At the r2SCAN+rVV10 level, a C atom (in a molecule with no bond to the surface; bonded to H and 2 N; C-N 1.32 to 1.34 Å) of intact adsorbed 1,2,4-triazole on SiO₂ (amorphous, Si-CH₃ coverage 4.1 nm⁻²) (surface concentration Γ = 0.69 nm⁻²) (remark: one small patch, and a learned potential made the glass) shows a bonded C–H distance of 1.08 Å and a vertical distance above the highest heavy atom of the adsorbate-free surface of -2.5 Å.